Computed values

* tetragonal EuPdGe₃ (100) surface (space group I4mm, No. 107), 6.6 Å film: DFT (PBEsol) (remark: doubtful) N(E) within ~0.2 eV of EF 1.098 states/eV per atom
* monoclinic Ag₃Zn₃Ga₂ (010) surface (space group C2/m, No. 12), 8.5 Å film: hybrid DFT (HSE06) (remark: doubtful) N(E) within ~0.2 eV of EF 0.209 states/eV per atom
* tetragonal LaIrGa₃ (100) surface (space group I4mm, No. 107), 6.4 Å film: SCAN+rVV10 (remark: doubtful) N(E) within ~0.2 eV of EF 0.653 states/eV per atom
* Zr4CN3 (space group P-3m1), (11-20) surface, 8.0 Å film: DFT (r2SCAN) N(E) within ~0.2 eV of EF 0.554 states/eV per atom
* cubic Bi₅Se₈ (001) surface (space group F4̄3m, No. 216), 11.9 Å film: DFT (LDA) N(E) within ~0.2 eV of EF 0.437 states/eV per atom
* monoclinic Nb₄VC₅ (110) surface (space group C2/m, No. 12), 8.8 Å film: hybrid DFT (HSE06) N(E) within ~0.2 eV of EF 0.262 states/eV per atom
* monoclinic La₆NSe₃S₂ (010) surface (space group C2/m, No. 12), 12.3 Å film: hybrid DFT (HSE06) N(E) within ~0.2 eV of EF 0.356 states/eV per atom
* tetragonal Hf₂NbAg (110) surface (space group P4/mmm, No. 123), 9.5 Å film: r²SCAN+D3(BJ)+SOC N(E) within ~0.2 eV of EF 1.042 states/eV per atom
* PtNi2Al3 (space group P-3m1), (10-10) surface, 3.6 Å film: DFT (PBEsol) (remark: doubtful) N(E) within ~0.2 eV of EF 0.617 states/eV per atom
* tetragonal CaNbIr₂Al (space group I4̄m2, No. 119): hybrid DFT (HSE06) N(E) within ~0.2 eV of EF 0.581 states/eV per atom
* monoclinic Zr₂IrP (010) surface (space group P2₁/m, No. 11), 5.7 Å film: DFT (r2SCAN) N(E) within ~0.2 eV of EF 0.838 states/eV per atom
* Rh4Co (space group C2/m): SOGGA N(E) within ~0.2 eV of EF 1.366 states/eV per atom, spin polarization near the Fermi level -5.12 %, largest single-site spin moment (m_max) 1.718 μB
* Ta2Mo2C3 (space group C2/m), (001) surface, 10.4 Å film: hybrid DFT (HSE06) N(E) within ~0.2 eV of EF 0.245 states/eV per atom
* tetragonal NiAg₂Al₄ (100) surface (space group I4mm, No. 107), 7.1 Å film: DFT (PBEsol) (remark: doubtful: the cells may differ in a second way, such as a distortion that only some of them made, so their differences needn't come from the stated change) N(E) within ~0.2 eV of EF 0.373 states/eV per atom
* orthorhombic Sc₂NiIn₂Sn₄ (space group Cmmm, No. 65): DFT (PBEsol) N(E) within ~0.2 eV of EF 0.535 states/eV per atom, GH 38.59 GPa, Young's modulus (Voigt–Reuss–Hill average) 98.94 GPa, Hill-averaged Poisson ratio 0.282, speed of sound (longitudinal, polycrystalline) 4.174 km s⁻¹, transverse wave speed cT in a polycrystalline solid 2.300 km s⁻¹
* trigonal PtCu₂ (112̄0) surface (space group P3̄m1, No. 164), 4.0 Å film: r²SCAN+SOC N(E) within ~0.2 eV of EF 0.616 states/eV per atom
* hexagonal Ni₂Sn₃ (0001) surface (space group P6₃/mmc, No. 194), 6.2 Å film: TASK N(E) within ~0.2 eV of EF 0.493 states/eV per atom
* trigonal HfPd₃Al₂ (101̄0) surface (space group P3̄m1, No. 164), 7.7 Å film: hybrid DFT (HSE06) N(E) within ~0.2 eV of EF 0.392 states/eV per atom
* ZrTiCoPd, (110) film, about 8 Å thick (on the ordered crystal's own axes): DFT (PBEsol) N(E) within ~0.2 eV of EF 0.893 states/eV per atom
* tetragonal TaPd₅Al₄ (110) surface (space group P4/mmm, No. 123), 8.4 Å film: DFT (r2SCAN) N(E) within ~0.2 eV of EF 0.466 states/eV per atom
* monoclinic BaPt₂GeBi (100) surface (space group P2₁/m, No. 11), 9.5 Å film: r²SCAN+SOC N(E) within ~0.2 eV of EF 0.515 states/eV per atom
* orthorhombic Pd₃Se₂ (100) surface (space group Cmcm, No. 63), 5.4 Å film: hybrid DFT (HSE06) (remark: doubtful) N(E) within ~0.2 eV of EF 0.284 states/eV per atom
* tetragonal ScAl₂Si (space group I4̄m2, No. 119): r²SCAN+D3(BJ) N(E) within ~0.2 eV of EF 0.316 states/eV per atom, avg. Fermi velocity vF 6.776 10⁵ m/s
* cubic V₂MoCr (110) surface (space group Fm3̄m, No. 225), 8.4 Å film: MS0 N(E) within ~0.2 eV of EF 1.055 states/eV per atom